Ir2Ni (space group Pnma), (001) surface, 11.8 Å film by DFT (LDA) → DOS near EF (about ±0.2 eV) 1.643 states/eV per atom
orthorhombic ScSeCl (space group Pmmn), nanosheet, 3 layers thick by r2SCAN+D3(BJ) → cleaving energy 0.27 J/m^2
rhombohedral Sc2MgO (space group R3m) by v2-sregTM → DOS near EF (about ±0.2 eV) 0.779 states/eV per atom, average vF 2.714 10⁵ m/s
tetragonal Sn2Nb(1 0 1) slab (space group I4/mcm), 8.6 Å thick film by DFT-r2SCAN → DOS near EF (about ±0.2 eV) 0.515 states/eV per atom
tetragonal YB4 (yttrium tetraboride) (space group P4/mbm) by DFT-HSE06 → DOS near EF (about ±0.4 eV) 0.085 states/eV per atom
orthorhombic PdLa2As(0 0 1) slab (space group Cmcm), 8.7 Å thick film by DFT-r2SCAN → DOS near EF (about ±0.2 eV) 0.803 states/eV per atom
rhombohedral InZnPd4Sc2 (space group R-3m) by WC → DOS near EF (about ±0.4 eV) 0.541 states/eV per atom
tetragonal FeCr4Nb5(1 0 1) slab (space group P4/mmm), 6.0 Å thick film by DFT-r2SCAN → work function 3.88 eV
Pd5Ag3 (space group Amm2) by DFT-r2SCAN → V/N 15.7 Å3/atom
MnHfSb2 (space group P-3m1), (10-10) surface, 3.4 Å film by DFT-HSE06 (remark: doubtful: it includes the strain energy of another functional's geometry) → E_surf 0.95 J/m^2
monoclinic Lu4ScLa3S12 (space group Pm) by DFT-r2SCAN → V/N 23.6 Å3/atom
CaMg6In4 (space group P-6m2), Cd substituting for In (6-fold site), 1 in 12 by DFT-HSE06 → DOS near EF (about ±0.4 eV) 0.308 states/eV per atom
Pd3NiSe8 (space group C2/m), sheet, 2 layers by DFT-r2SCAN → work function 5.15 eV
LaSe2 (space group Immm) by DFT-r2SCAN → V/N 29.7 Å3/atom
monoclinic Ti5HfC3 (space group C2/m), neutral C vacancy defect (site 2 of 4), supercell size: 36 atoms, reference: pure elements by DFT-PBEsol → defect formation enthalpy ΔHf 2.51 eV
tetragonal La5As4Bi (space group I4/mmm) by DFT-PBEsol → DOS near EF (about ±0.2 eV) 0.104 states/eV per atom, Hill-averaged shear modulus GH 38.33 GPa, modulus of elasticity (Hill average) 96.36 GPa, stiffness matrix element C11 114.0 GPa, stiffness matrix element C12 63.95 GPa, stiffness matrix element C13 19.47 GPa
monoclinic Sb2SeTe2 (space group P2_1/m), nanosheet, 2 layers thick by HSE06+D3 → ⟨dNN⟩ 2.823 Å, thickness t measured between outermost atomic centres 17.79 Å, average layer-to-layer distance 10.23 Å
orthorhombic Ti5NbSi6 (space group Immm), As substituting for Si (site 1 of 3), 1 in every 12 substituted by optB88-vdW (remark: doubtful: it includes the strain energy of another functional's geometry) → ΔE_sub -0.11 eV
orthorhombic SnSiO3 (space group Cmcm) by r2SCAN+D3(BJ) → ΔEf -2.02 eV/atom
Nb2Ge (space group I4/mcm), Zr substituting for Nb, 1 in 16 by DFT-HSE06 → ΔE_sub -0.46 eV
trigonal Al2WV3C2 (space group P3m1) by DFT-PBEsol → ΔEf -0.47 eV/atom
tetragonal Ga2AgPt2(1 0 1) slab (space group P4/mbm), 10.5 Å thick film by DFT-PBEsol → E_surf 1.47 J/m^2
trigonal CoIr2Ru3(10-10) slab (space group P-3m1), 6.9 Å thick film by BEEF-vdW (remark: doubtful) → work function 5.05 eV
beta-magnesium molybdate, Ti substituting for Mg (site 2 of 2), 1 in every 4 substituted by DFT (LDA) → total magnetic moment per cell 1.987 Bohr magnetons, highest spin magnetic moment among all atomic sites 0.640 Bohr magnetons